{"compound": "TiAgCu₄", "space_group": "F-43m, no. 216", "system": "neutral Ag-on-Cu antisite, 24-atom simulation cell, with respect to the elemental phases", "method": "LDA", "remark": "doubtful: it includes the strain energy of another functional's geometry", "defect formation energy [eV]": 0.50}
{"compound": "ZrGa₂Al", "space_group": "I-4m2, no. 119", "system": "neutral Zr vacancy defect, 36-atom simulation cell, with respect to the elemental phases", "method": "PBEsol", "defect formation energy [eV]": 3.10}
{"compound": "Hf₂RuAl₃", "space_group": "R-3m, no. 166", "system": "neutral Hf vacancy defect, 24-atom simulation cell, with respect to the elemental phases", "method": "HSE06", "remark": "doubtful: it includes the strain energy of another functional's geometry", "defect formation energy [eV]": 3.02}
{"compound": "CsClF₂", "space_group": "R-3m, no. 166", "system": "neutral Cl vacancy defect, 32-atom simulation cell, with respect to the elemental phases", "method": "r²SCAN", "defect formation energy [eV]": 2.22}
{"compound": "Mg₃RhPt₂", "space_group": "P-3m1, no. 164", "system": "neutral Pt vacancy defect (site 2 of 3), 48-atom simulation cell, with respect to the elemental phases", "method": "BLYP", "remark": "doubtful: it includes the strain energy of another functional's geometry", "defect formation energy [eV]": 1.41}
{"compound": "LaBSiO₅", "space_group": "P3₁, no. 144", "system": "neutral Si self-interstitial, 24-atom simulation cell, with respect to the elemental phases", "method": "AM05", "remark": "doubtful: it includes the strain energy of another functional's geometry", "defect formation energy [eV]": 4.83}
{"compound": "Sr₃TiFe₂O₉", "space_group": "P-3m1, no. 164", "system": "neutral Sr vacancy defect (site 2 of 2), 45-atom simulation cell, with respect to the elemental phases", "method": "PBEsol", "defect formation energy [eV]": 7.54}
{"compound": "Au2Ni3Sn2", "space_group": "R-3m", "system": "neutral Ni vacancy (14-fold site), 28-atom cell, from the pure elements", "method": "r2SCAN+rVV10", "defect formation energy [eV]": 0.07}
{"compound": "TaMo2SnS8", "space_group": "P-6m2", "system": "neutral S vacancy (site 4 of 4), 36-atom cell, from the pure elements", "method": "PET-OMAD-S (machine-learned potential)", "remark": "doubtful: it includes the strain energy of another functional's geometry", "defect formation energy [eV]": 3.30}
{"compound": "Nb₃V₄Sn₂", "space_group": "P-3m1, no. 164", "system": "neutral Sn-on-Nb antisite (next to 6 Sn and 8 V), 36-atom simulation cell, with respect to the elemental phases", "method": "SOGGA", "remark": "doubtful: it includes the strain energy of another functional's geometry", "defect formation energy [eV]": -0.25}
{"compound": "SnSi₆CGe₆", "space_group": "P1, no. 1", "system": "neutral Ge vacancy defect (site 6 of 6), 28-atom simulation cell, with respect to the elemental phases", "method": "PET-OMAD-S (machine-learned potential)", "defect formation energy [eV]": 1.13}
{"compound": "Ba₃Ru₂O₇", "space_group": "I4/mmm, no. 139", "system": "neutral Ru vacancy defect, 24-atom simulation cell, with respect to the elemental phases", "method": "r²SCAN", "defect formation energy [eV]": 3.42}